compound & symmetry & system & theory & remark & formation energy [eV] \\
\hline
Mg2 Se3 Te3 Zn4 & #156 & neutral Mg self-interstitial, 36-atom cell, from the pure elements & PBE+D3 & doubtful: it includes the strain energy of another functional's geometry & 1.1 \\